| crystal | space group | case | theory | remark | result |
|---|---|---|---|---|---|
| hcp Ru, (11-22)[1-100] symmetric tilt GB | - | pulled along its normal at 0 K with the lateral lattice held, 44-site bicrystal 4.7 Å across at its narrowest with boundaries 13 Å apart, 450 eV cutoff, strain counted from the clean bicrystal's length, tension positive | RPBE | not fully relaxed; a rearranged structure's, as it has already given way in part | normal stress at 19.5% strain 22.2 GPa; normal stress at 21% strain 21.6 GPa; normal stress at 24% strain 21.2 GPa |
| O on N's site with added H near the interface of pseudomorphic Al0.25Ga0.75N on GaN(0001) | - | 4.2 Å into the GaN from interface 1, the Ga face, (0001), of GaN against Al0.25Ga0.75N | HSE06 | one site in one model | total spin magnetization in charge state +1 1 μ_B; maximum on-site spin moment from Hirshfeld partitioning, on Ga, charge state +1 0.28 μ_B |
| amorphous In-Ga-Zn oxide (In:Ga:Zn = 1:1:4) | - | Zn atom (bonded to 5 O at 1.92 to 2.39 Å), defect-free, quenched sample 5 | r2SCAN | such values missed their lab check; a learned potential made the glass | C_Q (e²qQ/h) of ⁶⁷Zn -26.9 MHz; electric field gradient asymmetry parameter 0.13 |
| isolated Ag adatom on monolayer MoS₂ under 1.5% biaxial tensile strain | - | - | transition-state theory on PBEsol with r2SCAN+rVV10's prefactor | the same calculation in r2SCAN+rVV10 missed its lab check on barriers; only a scale, as the barrier is under 3 kT | hopping rate per path in the easiest direction at 100 °C 7.9e+10 s⁻¹; hopping rate per path in the easiest direction at 250 °C 1.6e+11 s⁻¹; hopping rate per path in the easiest direction at 400 °C 2.3e+11 s⁻¹ |
| reaction Cu(CH3C(O)CHC(CH2)O)(acac)* → Cu(acac)* + CH3C(O)CHC(CH2)O* on Al/Cu-terminated θ-CuAl2(101) | - | acac: acetylacetonate | harmonic transition-state theory on optB88-vdW//rev-vdW-DF2 | the same calculation in rev-vdW-DF2 missed its lab check on barriers; the saddle has no imaginary mode on a rigid slab; further bonds break past the saddle | log10 of the forward rate coefficient in s⁻¹ at 200 °C 12.4; log10 of the forward rate coefficient in s⁻¹ at 300 °C 12.4; log10 of the forward rate coefficient in s⁻¹ at 400 °C 12.4; log₁₀(k_−1/s⁻¹), reverse step, per site with θ = 1 for each reacting adsorbate, T = 300 °C 8.2 |
| A-lanthana | - | V_La–Hf_La, charge -1, spin 1/2, about C1 symmetry, nucleus: O with 1 O at 2.20 Å and 5 La at 2.50 to 2.86 Å, with the most spin | HSE06 | this charge is never the stable one; not fully relaxed | spin-up minus spin-down p occupation in the atom's PAW sphere 0.448 electrons |
| arsenic selenide | C2/m | vanadium substitutional on arsenic, on the 4i site with 6 Se neighbours at a mean 2.68 Å, in the growth that favours it most, with chemical potentials relative to the elements of -2.25 eV for V and 0 eV for As | r2SCAN+rVV10 with HSE06 band edges | not checked against measurements | formation energy with the Fermi level at midgap 0.03 eV |
| AlBrI₃(ads) → AlBrI₂(ads) + I(ads) on Al-terminated D023-ZrAl₃(110) | - | - | optB88-vdW//rev-vdW-DF2 | the same calculation in rev-vdW-DF2 missed its lab check; no saddle, as the path falls straight to the products | proposed-path barrier height above the adsorbed initial state 0.13 eV |
| the reaction MoCp(CO)2(NO)* + O* → MoCp(CO)(NO)* + CO2* on Mo(110) precovered with 11.4 O per nm² | - | 1.75 nm² cell | r2SCAN+rVV10//rev-vdW-DF2 | the same calculation in rev-vdW-DF2 missed its lab check on clean surfaces' barriers; the layer rearranges into a higher form than its reference, and a lower one may exist; the layer rearranges into a lower form than its reference; the layer has a lower arrangement that the search missed | activation barrier with respect to the separately adsorbed reactants 2.29 eV |
| Y₃Al₅O₁₂ garnet | - | Ir_Al center, on the 16a site with 6 O neighbours at a mean 1.92 Å | HSE06 | - | Ir–O nearest-neighbour bond length for charge +3 1.91 Å; Δr(Ir) from the lattice site, q = +3 0.00 Å; Ir–O nearest-neighbour bond length for charge +2 1.94 Å; Δr(Ir) from the lattice site, q = +2 0.00 Å; Ir–O nearest-neighbour bond length for charge +1 1.98 Å; Δr(Ir) from the lattice site, q = +1 0.00 Å |
| Zr in place of one Si atom 0.3 Å below the Ni/Si-terminated NiSi(111) surface | - | axes b < a < c | rev-vdW-DF2 | this method missed its lab check on pure metals | substitution energy of Zr for Si relative to bulk Zr and bulk Si -0.41 eV; energy of the impurity at this site relative to the same kind of site 4.9 Å deep (negative means more stable here) -1.04 eV |
| 4H-silicon carbide | P6₃mc | Cᵢ–Sc_Si, on the quasi-cubic site of Si, net spin 0 μB at charge +1 and 1 μB at charge 0 | HISS | a lower electronic state was found; such values missed their lab check | Franck–Condon relaxation energy in charge state +1 after a vertical transition from charge state 0 0.83 eV; S (q = +1, from the q = 0 geometry) 20; effective phonon energy at charge +1, +1/0 configuration coordinate 39 meV; Franck–Condon relaxation energy in charge state 0 after a vertical transition from charge state +1 0.80 eV; S (q = 0, from the q = +1 geometry) 16; effective phonon energy at charge 0, +1/0 configuration coordinate 47 meV |
| tungsten(VI) oxide | P2₁/c | Agᵢ center | HSE06 | a lower state may be missing; a charge may not be stable; this method missed its lab check on levels | PL band width W(300 K) for electron capture by the +2 state 0.64 eV |
| zincite (zinc(II) oxide) | - | V_O–In_Zn, net spin 1 μB at charge +2 and 0 μB at charge +1 | HSE06 | one charge is never the lowest (negative U); the pair isn't bound at some charges; such values missed their lab check | Franck–Condon relaxation energy in charge state +2 after a vertical transition from charge state +1 0.85 eV; S (q = +2, from the q = +1 geometry) 47; effective phonon energy at charge +2, +2/+1 configuration coordinate 15 meV; Franck–Condon relaxation energy in charge state +1 after a vertical transition from charge state +2 0.96 eV; S (q = +1, from the q = +2 geometry) 43; effective phonon energy at charge +1, +2/+1 configuration coordinate 19 meV |
| (-111) facet of monoclinic HfO₂ hydroxylated to 2.3 terminal and 2.3 bridging OH sites per nm² | - | band of the bend of OH bonded to two Hf (the 2nd highest in wavenumber of 5 such; one mode per cell) at the reacting site after the step O-H* + TiCl4 → O-TiCl3* + HCl, 1.3 nm² cell | rev-vdW-DF2 | such values missed their lab check in r2SCAN+rVV10; the product may have lower forms | harmonic normal-mode frequency 1036 cm^-1 |
| clean nickel (111) surface | - | ordered monolayer of the amine C6H7N (R-NH2 → RNH2*, R = phenyl), 3.85 molecules per nm², 2 per cell | r2SCAN+rVV10 on rev-vdW-DF2 geometries | this kind of calculation missed its lab check; such changes were mostly too negative | change in work function after coating (Δφ) -2.14 eV |
| vacancy-compensated Ca-doped HfO₂ in the antipolar Pbca structure, 6.25% Ca on cation sites, 3.12% V_O on O sites | - | clamped to the polar phase's (001) plane at +2% biaxial strain, in its own lowest orientation, one quasi-random Hf30Ca2O62 cell | r2SCAN+rVV10 | not checked against measurements | ΔE relative to the polar Pca2_1 film -36.7 meV per formula unit |
| atomic chlorine occupying a subsurface interstice of aluminum/ruthenium-terminated RuAl(110) | - | 1.3 Cl atoms/nm², most stable site 2.15 to 4.3 Å deep | rev-vdW-DF2 | this method missed its lab check on pure metals; metastable, as a structure with a displaced host atom lies lower | ΔE_abs = E(host + Cl) + ½ E(H₂, gas) − E(host) − E(HCl, gas) 4.60 eV; relative energy (on-surface chlorine taken as zero) 6.08 eV |
| decomposition of adsorbed CH₂CC to adsorbed CH₂ and adsorbed C2 on Si/Ti-terminated Ti₅Si₃(0001) | - | - | harmonic transition-state theory on r2SCAN+rVV10//rev-vdW-DF2 | the same calculation in rev-vdW-DF2 missed its lab check on barriers; run without spin, with rev-vdW-DF2's change with spin added; the program warned about an electronic state | log10 of the forward rate coefficient in s⁻¹ at 200 °C 2.1; log10 of the forward rate coefficient in s⁻¹ at 300 °C 4.0; log10 of the forward rate coefficient in s⁻¹ at 400 °C 5.3 |
| diamond (carbon) | - | V_C–Ge_C, charge 0, spin 1, about D3d symmetry, nucleus: C with 3 C at 1.51 to 1.53 Å and 1 Ge at 2.02 Å, with the most spin, mean of 6 alike | r2SCAN on HSE06 geometries | - | atomic spin population (Voronoi partitioning) 0.227 electrons |
| pristine Ir(111) | - | band of the rock of CH3 bonded to N (the 2nd highest in wavenumber of 3 such; one mode per cell) at the reacting site before the step NMe2* + H* → HNMe2 (earlier: HNMe2 dissociates at a bond to H), 1.0 nm² cell | PBEsol | such values missed their lab check in r2SCAN+rVV10 | harmonic normal-mode frequency 1077 cm^-1 |
| interstitial O near the interface of SiO₂ on the polar faces of 4H-SiC | - | 5.0 Å into the amorphous SiO2 from interface 2, the C face, (000-1), of 4H-SiC against SiO2, bonded to 2 Si at charge 0, bonded to 2 Si at charge -2, Fermi level at the VBM of 4H-SiC, against O2 molecules | r2SCAN | one site in one model; not checked against measurements | E_f (q = 0) 1.37 eV |
| EtOH adsorbed on hydroxylated monoclinic ZrO2(-111), with 2.3 terminal OH, 2.3 bridging OH and 2.3 H2O per nm² | - | coverage 0.75 per nm², intact | RPBE-D3//r2SCAN+rVV10 | not checked against measurements | adsorption energy (negative if bound) -0.95 eV |
| rearranged form of amorphous Al2O3 with F | - | one impact of a neutral 25 eV H atom, incident along the normal, on a line that passes 1.32 Å from F 0.7 Å above the top and 1.45 Å from Al 0.5 Å below the top, slab at 0 K, depths below the host's highest atom, negative above it | r2SCAN molecular dynamics | one trajectory, not a mean; a learned potential made the glass | change in potential energy ΔU at t = 0.1 fs -0.02 eV; change in potential energy ΔU at t = 1 fs 0.00 eV; change in potential energy ΔU at t = 2 fs 0.11 eV; change in potential energy ΔU at t = 2.9 fs 0.45 eV; change in potential energy ΔU at t = 3.8 fs 1.01 eV; change in potential energy ΔU at t = 4.7 fs 2.09 eV |